Compound; Symmetry; Functional; Remark; Result
brownmillerite Sr2In2O5; Ima2; r²SCAN; signs depend on the cell's orientation; "piezoelectric strain coefficient (d15) -7.7 pC/N; piezoelectric strain coefficient (d24) -1.9 pC/N; piezoelectric strain coefficient (d31) -8.1 pC/N; piezoelectric strain coefficient (d32) -1.2 pC/N; piezoelectric strain coefficient (d33) 9.5 pC/N"
CdAsP; No. 24; r²SCAN; signs depend on the cell's orientation; "piezoelectric strain coefficient (d14) 2.3 pC/N; piezoelectric strain coefficient (d25) -3.1 pC/N; piezoelectric strain coefficient (d36) 13.7 pC/N"
Hf2Se3S3; Pm; r2SCAN+rVV10 and r2SCAN; signs depend on the cell's orientation; "piezoelectric strain coefficient (d31) 0.1 pC/N; piezoelectric strain coefficient (d32) 0.1 pC/N; piezoelectric strain coefficient (d33) 0.7 pC/N; piezoelectric strain coefficient (d35) -0.4 pC/N"
Ca4ZnCoSi4O14; P-4; r2SCAN+U and HSE06; signs depend on the cell's orientation; "piezoelectric strain coefficient (d14) -6.0 pC/N; piezoelectric strain coefficient (d15) -1.5 pC/N; piezoelectric strain coefficient (d31) 0.4 pC/N; piezoelectric strain coefficient (d36) 2.0 pC/N"
Ba₂MoO₅; No. 33; r²SCAN; signs depend on the cell's orientation; "piezoelectric strain coefficient (d15) 10.9 pC/N; piezoelectric strain coefficient (d24) 1.7 pC/N; piezoelectric strain coefficient (d31) 18.2 pC/N; piezoelectric strain coefficient (d32) -15.6 pC/N; piezoelectric strain coefficient (d33) 27.6 pC/N"
GdNiSb; No. 216; r2SCAN and HSE06; signs depend on the cell's orientation; piezoelectric strain coefficient (d14) 8.1 pC/N
Ca₂VO₃(AsO₄); No. 8; r²SCAN; signs depend on the cell's orientation; "piezoelectric strain coefficient (d31) 0.9 pC/N; piezoelectric strain coefficient (d32) -2.0 pC/N; piezoelectric strain coefficient (d33) 1.7 pC/N; piezoelectric strain coefficient (d35) -0.2 pC/N"
MgZrPt₂Sb₂; No. 122; r²SCAN; signs depend on the cell's orientation; "piezoelectric strain coefficient (d14) 2.9 pC/N; piezoelectric strain coefficient (d36) 4.7 pC/N"
Ca₂YSbO₆; No. 146; r²SCAN; signs depend on the cell's orientation; "piezoelectric strain coefficient (d11) -0.1 pC/N; piezoelectric strain coefficient (d14) 0.4 pC/N; piezoelectric strain coefficient (d15) 4.7 pC/N; piezoelectric strain coefficient (d22) 0.0 pC/N; piezoelectric strain coefficient (d31) -3.5 pC/N; piezoelectric strain coefficient (d33) 12.7 pC/N"
La₂Hf₂O₇; No. 36; r²SCAN; signs depend on the cell's orientation; "piezoelectric strain coefficient (d15) 1.3 pC/N; piezoelectric strain coefficient (d24) 17.8 pC/N; piezoelectric strain coefficient (d31) -7.1 pC/N; piezoelectric strain coefficient (d32) 26.8 pC/N; piezoelectric strain coefficient (d33) 3.8 pC/N"
Ag₂GaAlS₄; No. 82; r²SCAN; signs depend on the cell's orientation; "piezoelectric strain coefficient (d14) 13.7 pC/N; piezoelectric strain coefficient (d15) 0.5 pC/N; piezoelectric strain coefficient (d31) 0.1 pC/N; piezoelectric strain coefficient (d36) 4.5 pC/N"
BaCu2SiSeS3; P1; r²SCAN; signs depend on the cell's orientation; "piezoelectric strain coefficient (d31) 8.3 pC/N; piezoelectric strain coefficient (d32) -7.5 pC/N; piezoelectric strain coefficient (d33) 0.1 pC/N; piezoelectric strain coefficient (d34) -7.7 pC/N; piezoelectric strain coefficient (d35) 3.9 pC/N; piezoelectric strain coefficient (d36) 7.7 pC/N"
Te₂O₅; No. 4; r²SCAN; signs depend on the cell's orientation; "piezoelectric strain coefficient (d14) -3.9 pC/N; piezoelectric strain coefficient (d16) -0.3 pC/N; piezoelectric strain coefficient (d21) -2.5 pC/N; piezoelectric strain coefficient (d22) 3.5 pC/N; piezoelectric strain coefficient (d23) 13.0 pC/N; piezoelectric strain coefficient (d25) -2.4 pC/N"
Lu₅Y₃O₁₂; No. 24; r²SCAN; signs depend on the cell's orientation; "piezoelectric strain coefficient (d14) 0.1 pC/N; piezoelectric strain coefficient (d25) 0.1 pC/N; piezoelectric strain coefficient (d36) 0.3 pC/N"
Ti₃SnO₈; No. 3; r²SCAN; signs depend on the cell's orientation; "piezoelectric strain coefficient (d14) -4.2 pC/N; piezoelectric strain coefficient (d16) 22.9 pC/N; piezoelectric strain coefficient (d21) -1.1 pC/N; piezoelectric strain coefficient (d22) 3.7 pC/N; piezoelectric strain coefficient (d23) 1.1 pC/N; piezoelectric strain coefficient (d25) 0.3 pC/N"
NaSb₃F₁₀; No. 173; r²SCAN; signs depend on the cell's orientation; "piezoelectric strain coefficient (d14) 4.2 pC/N; piezoelectric strain coefficient (d15) -28.1 pC/N; piezoelectric strain coefficient (d31) 1.8 pC/N; piezoelectric strain coefficient (d33) -27.9 pC/N"